## AlCuNi (space group Cmcm)
DFT-r2SCAN results
density of states within about 0.2 eV of the Fermi energy: 0.280 states/eV per atom

## Ga3Pd2La (space group P6/mmm)
DFT-r2SCAN results
density of states within about 0.2 eV of the Fermi energy: 0.379 states/eV per atom
unscreened plasma energy averaged over polarisation directions: 5.748 eV
in-plane Drude plasma frequency: 6.074 eV
ω_p ∥ c: 5.034 eV
ρ_0λ averaged over transport directions: 12.21 10⁻¹⁶ Ω m²
in-plane ρλ product: 10.78 10⁻¹⁶ Ω m²

## YPd (space group Cmcm)
DFT-HSE06 results
density of states within about 0.2 eV of the Fermi energy: 0.535 states/eV per atom
mean carrier speed at the Fermi energy: 5.539 10⁵ m/s

## PtIrNiV (space group Pmmm)
DFT-PBEsol results
density of states within about 0.2 eV of the Fermi energy: 1.085 states/eV per atom
mean carrier speed at the Fermi energy: 2.297 10⁵ m/s
DOS spin polarization near E_F: 31.79 %
Voigt–Reuss–Hill shear modulus: 141.3 GPa
Young's modulus E in the Hill approximation: 364.2 GPa
maximum local spin moment: 0.402 μB

## PbVO2 (space group R-3m), +1% uniaxial strain along [1-100]
DFT-PBEsol results
density of states within about 0.2 eV of the Fermi energy: 0.934 states/eV per atom
mean carrier speed at the Fermi energy: 2.230 10⁵ m/s
DOS spin polarization near E_F: 89.28 %
maximum local spin moment: 1.470 μB
E(ε) − E(0): -1.988 meV/atom
uniaxial normal stress (compression negative): -1.359 GPa

## Ge3Te4 (space group R-3m)
DFT (LDA) results
remark: doubtful
density of states within about 0.2 eV of the Fermi energy: 0.541 states/eV per atom

## Y2SbTe (space group P4/mmm)
DFT-HSE06 results
density of states within about 0.2 eV of the Fermi energy: 0.311 states/eV per atom
mean carrier speed at the Fermi energy: 8.371 10⁵ m/s
Voigt–Reuss–Hill shear modulus: 39.21 GPa
Young's modulus E in the Hill approximation: 98.30 GPa
C11: 115.0 GPa
C12: 65.81 GPa

## La2PtCuZn4 (space group Amm2)
vdW-DF-cx results
density of states within about 0.2 eV of the Fermi energy: 0.460 states/eV per atom

## PdNa2O2 (space group R-3m)
DFT-HSE06 results
density of states within about 0.2 eV of the Fermi energy: 0.209 states/eV per atom

## AlMn3Cr2 (space group P4/mmm), +3% biaxial strain in the (001) plane
MS-B86bl results
density of states within about 0.2 eV of the Fermi energy: 0.421 states/eV per atom
E(ε) − E(0): 24.61 meV/atom
half-trace of the in-plane stress tensor (compression negative): 11.65 GPa

## Ti5AlC2 (space group P-6m2)
DFT-PBEsol results
density of states within about 0.2 eV of the Fermi energy: 0.457 states/eV per atom
Voigt–Reuss–Hill shear modulus: 98.06 GPa
Young's modulus E in the Hill approximation: 239.8 GPa
C11: 298.1 GPa
C12: 91.94 GPa
C13: 64.26 GPa

## Al2ZnHf (space group P4/mmm)
DFT-HSE06 results
density of states within about 0.2 eV of the Fermi energy: 0.204 states/eV per atom
mean carrier speed at the Fermi energy: 9.945 10⁵ m/s

## NiRu5 (space group P-6m2), at 10 GPa
r2SCAN+rVV10 results
density of states within about 0.2 eV of the Fermi energy: 0.873 states/eV per atom

## PdNiO2 (space group R-3m), -0.5% biaxial strain in the (0001) plane
r2SCAN-L results
density of states within about 0.2 eV of the Fermi energy: 0.603 states/eV per atom
mean carrier speed at the Fermi energy: 3.002 10⁵ m/s
E(ε) − E(0): 0.650 meV/atom
half-trace of the in-plane stress tensor (compression negative): -1.568 GPa

## PtCoCaO6 (space group P312)
r2SCAN+rVV10 results
density of states within about 0.2 eV of the Fermi energy: 0.406 states/eV per atom
DOS spin polarization near E_F: -93.83 %
maximum local spin moment: 0.932 μB

## Ti2GaN (space group R-3m)
r2SCAN+D3(BJ)-ATM results
density of states within about 0.2 eV of the Fermi energy: 0.401 states/eV per atom
mean carrier speed at the Fermi energy: 3.502 10⁵ m/s

## AuBa2 (space group I4/mmm)
DFT-PBEsol results
density of states within about 0.2 eV of the Fermi energy: 0.813 states/eV per atom
mean carrier speed at the Fermi energy: 4.247 10⁵ m/s

## Zn2YSi2 (space group C2/m)
LDA (VWN) results
density of states within about 0.2 eV of the Fermi energy: 0.331 states/eV per atom

## CuPt4 (space group I4/m)
r2SCAN-L results
density of states within about 0.2 eV of the Fermi energy: 1.299 states/eV per atom

## InAl2 (space group I4/mmm)
optB86b-vdW results
density of states within about 0.2 eV of the Fermi energy: 0.452 states/eV per atom

## Zn3PtMg3Ge2 (space group P-62m)
DFT-r2SCAN results
density of states within about 0.2 eV of the Fermi energy: 0.263 states/eV per atom

## Ru2HfP2 (space group I4/mmm)
DFT-PBEsol results
density of states within about 0.2 eV of the Fermi energy: 0.345 states/eV per atom
Voigt–Reuss–Hill shear modulus: 94.61 GPa
Young's modulus E in the Hill approximation: 250.5 GPa
C11: 383.6 GPa
C12: 148.0 GPa
C13: 163.8 GPa

## Ir2Li (space group Fd-3m)
DFT-HSE06 results
density of states within about 0.2 eV of the Fermi energy: 0.620 states/eV per atom
Voigt–Reuss–Hill shear modulus: 54.84 GPa
Young's modulus E in the Hill approximation: 149.9 GPa
C11: 228.0 GPa
C12: 167.5 GPa
C44: 81.56 GPa

## PdY2Si (space group Amm2)
DFT-PBEsol results
density of states within about 0.2 eV of the Fermi energy: 0.599 states/eV per atom
mean carrier speed at the Fermi energy: 2.960 10⁵ m/s
Voigt–Reuss–Hill shear modulus: 37.51 GPa
Young's modulus E in the Hill approximation: 98.60 GPa
unscreened plasma energy averaged over polarisation directions: 2.533 eV
ρ_0λ averaged over transport directions: 27.48 10⁻¹⁶ Ω m²

## CuHf4GeC2 (space group P-6m2)
DFT-HSE06 results
remark: doubtful: the average over energy may be far from the value at the Fermi level itself, and can even change the other way
density of states within about 0.2 eV of the Fermi energy: 0.378 states/eV per atom

## NbTaAsP (space group Pmm2), -3% biaxial strain in the (001) plane, other dimensions held
DFT-PBEsol results
density of states within about 0.2 eV of the Fermi energy: 0.108 states/eV per atom
E(ε) − E(0): 49.20 meV/atom
half-trace of the in-plane stress tensor (compression negative): -17.19 GPa

## L12 Ni3Ge
rSCAN results
remark: doubtful: the average over energy may be far from the value at the Fermi level itself, and can even change the other way
density of states within about 0.2 eV of the Fermi energy: 0.576 states/eV per atom

## Ti4Al3 (space group P6/mmm)
rMS-RPBEl results
density of states within about 0.2 eV of the Fermi energy: 0.550 states/eV per atom

## ScLa4 (space group R-3m), at 1.5 GPa
DFT-r2SCAN results
density of states within about 0.2 eV of the Fermi energy: 1.470 states/eV per atom

## orthorhombic Cu2GeSe3, -0.5% biaxial strain in the (001) plane
DFT-PBEsol results
density of states within about 0.2 eV of the Fermi energy: 0.148 states/eV per atom
E(ε) − E(0): 0.241 meV/atom
half-trace of the in-plane stress tensor (compression negative): -0.386 GPa

## PtMoZrHf (space group P4mm)
TPSS results
density of states within about 0.2 eV of the Fermi energy: 0.680 states/eV per atom
mean carrier speed at the Fermi energy: 3.828 10⁵ m/s

## fluorite-type PtSn2 (space group Fm-3m), -1% biaxial strain in the (111) plane
OFR2 results
density of states within about 0.2 eV of the Fermi energy: 0.336 states/eV per atom
mean carrier speed at the Fermi energy: 8.699 10⁵ m/s
E(ε) − E(0): 1.715 meV/atom
half-trace of the in-plane stress tensor (compression negative): -0.981 GPa